Calculated properties

Formula	Symmetry	System	Method	Result
Ba3LaIn4	P4/mmm	-	r2SCAN	DOS near E_F (about ±0.4 eV) 0.687 states/eV per atom
D019 Ni3In	-	Au atom occupying a Ni lattice site (Au_Ni), 1 of 18 replaced	vdW-DF-C09	DOS near E_F (about ±0.4 eV) 1.234 states/eV per atom; highest spin moment of any atom 0.116 μB
La3Pd2Ag	R-3c	neutral La-site vacancy (V_La), cell size N_atoms = 24	GAM	DOS near E_F (about ±0.4 eV) 1.378 states/eV per atom
A15 Mo3Sn	Pm-3n	Ta substituting for Mo, 1 in 24	optB86b-vdW	DOS near E_F (about ±0.4 eV) 0.582 states/eV per atom
La8Ru3Pt2	P-1	neutral antisite Pt on the Ru sublattice (Pt_Ru) (6-fold site), cell size N_atoms = 26	r2SCAN	DOS near E_F (about ±0.4 eV) 0.714 states/eV per atom
HfNb7Al2C6	P3m1	-	OFR2	DOS near E_F (about ±0.4 eV) 0.255 states/eV per atom
Hf6IrSb2	P31m	Pb substituting for Sb, 1 in 6	optB88-vdW	DOS near E_F (about ±0.4 eV) 0.706 states/eV per atom
AuAl	P-31m	Cd atom occupying an Al lattice site (Cd_Al), 1 of 18 replaced	PBEsol	DOS near E_F (about ±0.4 eV) 0.229 states/eV per atom
BaCaMgZn	F-43m	neutral antisite Ba on the Ca sublattice (Ba_Ca), cell size N_atoms = 32	r2SCAN	DOS near E_F (about ±0.4 eV) 0.809 states/eV per atom
Au3InSbBi	P21/m	-	HSE06	DOS near E_F (about ±0.4 eV) 0.368 states/eV per atom
La2Ru3Ni	R-3m	Sr atom occupying a La lattice site (Sr_La), 1 of 8 replaced	r2SCAN	DOS near E_F (about ±0.4 eV) 0.861 states/eV per atom
Hf2TaNb3N6	P3m1	Zr substituting for Hf (site 1 of 2), 1 in 8	r2SCAN	DOS near E_F (about ±0.4 eV) 0.253 states/eV per atom
Y2Pt3CuGe4	P-4m2	neutral antisite Y on the Pt sublattice (Y_Pt) (5-fold site), cell size N_atoms = 30	HISS	DOS near E_F (about ±0.4 eV) 0.285 states/eV per atom
Y2CoInGa	Cm	-	PBEsol	DOS near E_F (about ±0.4 eV) 0.751 states/eV per atom
L10 NiPt	P4/mmm	Ga atom occupying a Pt lattice site (Ga_Pt), 1 of 16 replaced	PBEsol	DOS near E_F (about ±0.4 eV) 1.479 states/eV per atom; spin polarization near the Fermi level -30.85 %; net spin magnetic moment per cell 13.94 μB; highest spin moment of any atom 0.648 μB
Ta2MoGe2Si4	C2	-	PBEsol	DOS near E_F (about ±0.4 eV) 0.325 states/eV per atom